Calculated properties

We ran r²SCAN on Sc5CSe4 (I4/mmm, no. 139) and found that its unscreened plasma energy of free electrons is 3.77 eV, its least unscreened plasma energy over polarisations is 1.18 eV, its lowest plasmon is 1.77 eV, its width of clear window above plasmon is 0.00 eV, its sunlight absorbed by an opaque piece is 57 % and its daylight through a 10 nm film is 59 %. We ran r²SCAN on Pt2RhNi (Cmmm, no. 65) and found that its unscreened plasma energy of free electrons is 7.43 eV, its least unscreened plasma energy over polarisations is 6.85 eV, its plasmonic quality −ε1/ε2 at 633 nm is 0.93, its sunlight absorbed by an opaque piece is 22 %, its daylight through a 10 nm film is 16 % and its width of hyperbolic range is 0.00 eV. When BiPd2Ti (P4/mmm, no. 123) is calculated with r²SCAN, the unscreened plasma energy of free electrons is 4.83 eV, the least unscreened plasma energy over polarisations is 3.83 eV, the lowest plasmon is 12.90 eV, the plasmonic quality −ε1/ε2 at 633 nm is 0.04, the sunlight absorbed by an opaque piece is 42 % and the daylight through a 10 nm film is 18 %. We ran r²SCAN on Ga5Mg6N (R-3c, no. 167) and found that its unscreened plasma energy of free electrons is 3.06 eV, its least unscreened plasma energy over polarisations is 2.82 eV, its lowest plasmon is 13.11 eV, its sunlight absorbed by an opaque piece is 42 %, its daylight through a 10 nm film is 15 % and its width of hyperbolic range is 0.00 eV. We ran r²SCAN on CaRhPdAl5 (Imm2) and found that its unscreened plasma energy of free electrons is 4.95 eV, its least unscreened plasma energy over polarisations is 4.23 eV, its lowest plasmon is 15.10 eV, its plasmonic quality −ε1/ε2 at 633 nm is 0.46, its sunlight absorbed by an opaque piece is 34 % and its daylight through a 10 nm film is 31 %. When AuAg4Pt (P4/mmm, no. 123) is calculated with r²SCAN, the unscreened plasma energy of free electrons is 7.47 eV, the least unscreened plasma energy over polarisations is 6.63 eV, the plasmonic quality −ε1/ε2 at 633 nm is 1.4, the sunlight absorbed by an opaque piece is 24 %, the daylight through a 10 nm film is 40 % and the width of hyperbolic range is 0.00 eV. When Sc2OsGa (P4/mmm) is calculated with r²SCAN, the unscreened plasma energy of free electrons is 4.57 eV, the least unscreened plasma energy over polarisations is 4.10 eV, the lowest plasmon is 1.25 eV, the width of clear window above plasmon is 0.00 eV, the sunlight absorbed by an opaque piece is 47 % and the daylight through a 10 nm film is 17 %. We ran r²SCAN on Ga6La2Sr (P6/mmm, no. 191) and found that its unscreened plasma energy of free electrons is 3.06 eV, its lowest plasmon is 12.80 eV, its sunlight absorbed by an opaque piece is 51 %, its daylight through a 10 nm film is 34 %, its width of hyperbolic range is 0.00 eV and its mean interband ε2 from 800 to 2500 nm is 23. We ran r²SCAN on CuZr4Si4 (C2/m, no. 12) and found that its unscreened plasma energy of free electrons is 3.13 eV, its least unscreened plasma energy over polarisations is 3.04 eV, its lowest plasmon is 18.02 eV, its sunlight absorbed by an opaque piece is 47 %, its daylight through a 10 nm film is 24 % and its width of hyperbolic range is 0.00 eV. We ran r²SCAN on double hexagonal close-packed La and found that its unscreened plasma energy of free electrons is 3.88 eV, its least unscreened plasma energy over polarisations is 3.65 eV, its lowest plasmon is 9.30 eV, its plasmonic quality −ε1/ε2 at 633 nm is 0.76, its sunlight absorbed by an opaque piece is 26 % and its daylight through a 10 nm film is 19 %. When CaLa4Al5 (P4/mmm) is calculated with r²SCAN, the unscreened plasma energy of free electrons is 2.98 eV, the least unscreened plasma energy over polarisations is 2.66 eV, the lowest plasmon is 11.96 eV, the plasmonic quality −ε1/ε2 at 633 nm is 0.10, the sunlight absorbed by an opaque piece is 39 % and the daylight through a 10 nm film is 17 %. When GaIr (C2/m, no. 12) is calculated with r²SCAN, the unscreened plasma energy of free electrons is 4.90 eV, the least unscreened plasma energy over polarisations is 3.81 eV, the lowest plasmon is 20.46 eV, the sunlight absorbed by an opaque piece is 46 %, the daylight through a 10 nm film is 23 % and the width of hyperbolic range is 0.00 eV. We ran r²SCAN on SnRh4Ca2Sb3 (P-4m2, no. 115) and found that its unscreened plasma energy of free electrons is 3.73 eV, its least unscreened plasma energy over polarisations is 2.64 eV, its lowest plasmon is 15.42 eV, its plasmonic quality −ε1/ε2 at 633 nm is 0.48, its sunlight absorbed by an opaque piece is 41 % and its daylight through a 10 nm film is 41 %. We ran r²SCAN on Co6Ge2P (P-62m, no. 189) and found that its unscreened plasma energy of free electrons is 2.35 eV, its least unscreened plasma energy over polarisations is 1.81 eV, its lowest plasmon is 20.83 eV, its plasmonic quality −ε1/ε2 at 633 nm is 0.07, its sunlight absorbed by an opaque piece is 43 % and its daylight through a 10 nm film is 23 %. When In8IrLa2 (P4/mmm, no. 123) is calculated with r²SCAN, the unscreened plasma energy of free electrons is 4.52 eV, the least unscreened plasma energy over polarisations is 3.08 eV, the lowest plasmon is 12.02 eV, the plasmonic quality −ε1/ε2 at 633 nm is 0.29, the sunlight absorbed by an opaque piece is 35 % and the daylight through a 10 nm film is 20 %. When Ga7RhCa2 (P-4m2, no. 115) is calculated with r²SCAN, the unscreened plasma energy of free electrons is 4.77 eV, the least unscreened plasma energy over polarisations is 3.03 eV, the lowest plasmon is 13.88 eV, the sunlight absorbed by an opaque piece is 39 %, the daylight through a 10 nm film is 16 % and the width of hyperbolic range is 0.00 eV. When CuRuYSi2 (I-4m2, no. 119) is calculated with r²SCAN, the unscreened plasma energy of free electrons is 3.77 eV, the least unscreened plasma energy over polarisations is 3.61 eV, the lowest plasmon is 16.71 eV, the plasmonic quality −ε1/ε2 at 633 nm is 0.13, the sunlight absorbed by an opaque piece is 42 % and the daylight through a 10 nm film is 34 %. We ran r2SCAN+rVV10 on BiGaIn2 (P4/mmm, no. 123) and found that its unscreened plasma energy of free electrons is 8.64 eV, its least unscreened plasma energy over polarisations is 7.87 eV, its lowest plasmon is 11.94 eV, its plasmonic quality −ε1/ε2 at 633 nm is 1.4, its sunlight absorbed by an opaque piece is 16 % and its daylight through a 10 nm film is 13 %. We ran r²SCAN on Al8Pd2Co (C2/m, no. 12) and found that its unscreened plasma energy of free electrons is 4.60 eV, its least unscreened plasma energy over polarisations is 3.98 eV, its lowest plasmon is 16.99 eV, its plasmonic quality −ε1/ε2 at 633 nm is 0.01, its sunlight absorbed by an opaque piece is 40 % and its daylight through a 10 nm film is 22 %. We ran r²SCAN on Ru5Mo2W (Fmm2, no. 42) and found that its unscreened plasma energy of free electrons is 4.87 eV, its least unscreened plasma energy over polarisations is 4.48 eV, its lowest plasmon is 10.96 eV, its sunlight absorbed by an opaque piece is 32 %, its daylight through a 10 nm film is 9 % and its width of hyperbolic range is 0.00 eV. We ran r²SCAN on CaNi6B4 (P-3m1) and found that its unscreened plasma energy of free electrons is 3.26 eV, its least unscreened plasma energy over polarisations is 3.19 eV, its lowest plasmon is 10.32 eV, its plasmonic quality −ε1/ε2 at 633 nm is 0.05, its sunlight absorbed by an opaque piece is 46 % and its daylight through a 10 nm film is 35 %. We ran r2SCAN+rVV10 on La3PSe2 (C2/m, no. 12) and found that its unscreened plasma energy of free electrons is 4.03 eV, its least unscreened plasma energy over polarisations is 3.78 eV, its lowest plasmon is 1.72 eV, its width of clear window above plasmon is 0.02 eV, its sunlight absorbed by an opaque piece is 53 % and its daylight through a 10 nm film is 80 %. When Cu4Tm3Ge4 (Immm, no. 71) is calculated with r²SCAN, the unscreened plasma energy of free electrons is 3.27 eV, the least unscreened plasma energy over polarisations is 2.61 eV, the lowest plasmon is 16.16 eV, the sunlight absorbed by an opaque piece is 51 %, the daylight through a 10 nm film is 27 % and the width of hyperbolic range is 0.00 eV. When Sr2NiScPO3 (P4/nmm) is calculated with r²SCAN, the unscreened plasma energy of free electrons is 2.93 eV, the least unscreened plasma energy over polarisations is 0.01 eV, the lowest plasmon is 1.28 eV, the interband onset is 1.41 eV, the width of clear window above plasmon is 0.13 eV and the sunlight absorbed by an opaque piece is 70 %.